First-principles data

[PBEsol] Ca-substituted perovskite SrTiO₃ (7 Ca on Sr sites per 8 formula units), one quasirandom cell at its zero-stress lattice parameters, Pm space group, pseudocubic axes ordered a ≤ b ≤ c (remark: not checked against measurements; the perovskite cell's tilts and polarity may come from its cation order): largest deviation of a cell angle from 90° = 0.8 degrees